Formula & Space group & Case & Theory & Remark & Result \\
\hline
monoclinic ordered AlP0.6As0.4(100) surface & C2 & 8.8 Å thick film & HLE17 & - & VBM depth below vacuum 6.26 eV \\
SnBi2PbO6 & R3 & - & r2SCAN & - & hole conductivity effective mass (directional harmonic mean) 2.922 m₀ \\
orthorhombic ordered Rb0.5Na2.5As & Immm & V_{As}^0 center, cell size N_atoms = 32 & HSE06 & doubtful & calculated max. energy gap near EF 0.338 eV; calculated energy of the lowest unoccupied state relative to the highest occupied state 0.338 eV; M_tot per cell 1 μ_B \\
Sc5Sb3S & P-31m & Cl substituting for S, 1 in 6 & SCAN+rVV10 & - & DOS near EF (about ±0.4 eV) 0.665 states/eV per atom \\
PdAuSnSb & P3m1 & (11-20) surface, 6.3 Å film & LDA & - & vacuum work function 4.79 eV \\
Re2STe3 & P-1 & P substituting for S, 1 in 6 & r2SCAN+D3(BJ) & - & calculated max. energy gap near EF 0.326 eV; calculated energy of the lowest unoccupied state relative to the highest occupied state 0.000 eV \\
Sn2Ge13Si & P3m1 & - & B1WC & doubtful & calculated energy of the lowest unoccupied state relative to the highest occupied state 0.121 eV \\
orthorhombic Ba2LaRuS3O3 & Fmm2 & - & PBEsol & - & DOS near EF (about ±0.4 eV) 0.444 states/eV per atom; spin polarization P close to the Fermi level 19.48 %; largest local magnetic moment (spin contribution) 0.988 μ_B \\
monoclinic Co2Pt2Ni3(100) surface & C2/m & 4.0 Å thick film & r2SCAN & - & DOS near EF (about ±0.2 eV) 0.785 states/eV per atom; spin polarization P close to the Fermi level -65.11 %; largest local magnetic moment (spin contribution) 2.192 μ_B \\
tetragonal ScZr2Zn3 & P4/mmm & V_{Zr}^0 center, cell size N_atoms = 24 & r2SCAN & - & mean outward NN displacement Δr around the defect -0.137 Å; maximum atomic displacement in the host lattice 0.284 Å \\
orthorhombic Au8Ag3Al2(010) surface & Cmmm & 22.4 Å thick film & HSE06 & - & calculated band gap Eg 0.00 eV \\
MnCo3Al4 & P4/mmm & (110) surface, 4.0 Å film & HSEsol & - & DOS near EF (about ±0.2 eV) 0.244 states/eV per atom; largest local magnetic moment (spin contribution) 3.954 μ_B \\
monoclinic Ag5InSn & C2/c & - & r2SCAN & - & a-axis length 12.27 Å; unit cell dimension b 8.009 Å; c 5.548 Å \\
tetragonal CaNi4Sn6(001) surface & I-42m & 4.7 Å thick film & r2SCAN & - & vacuum work function 4.32 eV \\
tetragonal AuAg2In & I4/mmm & - & r2SCAN & - & a-axis length 4.112 Å; c 8.687 Å; density 11.93 g/cm³; mean nearest-neighbour distance 2.907 Å; min. internuclear distance 2.907 Å \\
monoclinic Nb2Mo8CuPtAl4 & Cm & - & HSE06 & doubtful: it includes the strain energy of another functional's geometry & formation energy per atom -0.16 eV per atom \\
monoclinic In8AlGaAs10 & Cm & - & vdW-DF-C09 & doubtful: it includes the strain energy of another functional's geometry & formation energy per atom -0.22 eV per atom \\
HfNbCuSi2 & C2/m & Zr substituting for Nb, 1 in 6 & HSE06 & - & DOS near EF (about ±0.4 eV) 0.218 states/eV per atom \\
MnCoTe2 & P-4m2 & - & rVV10 & doubtful & bulk modulus 15 GPa \\
triclinic LiMnPO5 & P-1 & N_{P} center, 1 out of 4 & HSE06 & - & a-axis length 5.019 Å; unit cell dimension b 5.145 Å; c 6.743 Å; average distance from the dopant site to its 4 nearest neighbors 1.375 Å; change in average atomic volume -3.183 % \\
trigonal RaCd2As2(11-20) surface & P-3m1 & 6.8 Å thick film & HSE06 & - & calculated minimum direct energy gap 0.743 eV \\
BaSr2In3 & - & (101) film, about 8 Å thick ({310} on the underlying cubic axes), with Tl for the outermost In & HSE12s & - & DOS near EF (about ±0.2 eV) 0.578 states/eV per atom \\
orthorhombic Ba2Cu3O4Br2 & Fmmm & Sb_{Cu} center (site 1 of 2), 1 out of 9 & SOGGA & doubtful: it includes the strain energy of another functional's geometry & substitution energy E_sub -2.01 eV \\
orthorhombic Sc5In2AlN8 & C222 & O_{N} center (next to 1 Al, 1 In and 4 Sc), 1 out of 16 & TM & doubtful: it includes the strain energy of another functional's geometry & substitution energy E_sub -2.42 eV \\
TaAg6Pt2 & Immm & - & EAM (force field) & - & volume per atom 16.2 Å^3/atom \\
Ba4CaTe5 & R-3m & - & PET-OMat-S (machine-learned potential) & - & second-order elastic constant C44 23.13 GPa; Poisson's ratio νH in the Hill approximation 0.260; longitudinal wave velocity of the polycrystalline aggregate 3.268 km/s; vt (polycrystal) 1.861 km/s; ΘD (elastic) 177.2 K \\
triclinic Pd7Cu4In(001) surface & P-1 & 19.8 Å thick film & WC & doubtful: it includes the strain energy of another functional's geometry & surface formation energy 1.79 J m⁻² \\
InGa3Te2Se2 & Cm & sheet, 2 layers & HSE06+D3 & - & calculated band gap Eg 1.27 eV \\
rhombohedral K3Ag3Sb2 & R-3m & V_{Ag}^0 center, cell size N_atoms = 32 & PBEsol & doubtful & M_tot per cell 0.105 μ_B; largest local magnetic moment (spin contribution) 0.015 μ_B \\
tetragonal Rb2CuAuCl2Br4(100) surface & I4/mmm & 14.8 Å thick film & PET-MAD-S 1.6 (machine-learned potential) & - & surface formation energy 0.17 J m⁻² \\
monoclinic Nb2Mo2C3 & C2/m & Sc_{Nb} center, 1 out of 8 & PET-MAD-S 1.6 (machine-learned potential) & - & substitution energy E_sub -0.74 eV \\
orthorhombic BrCl & Cmcm & V_{Cl}^0 center, cell size N_atoms = 32 & TASK & - & M_tot per cell 0.990 μ_B; largest local magnetic moment (spin contribution) 0.133 μ_B \\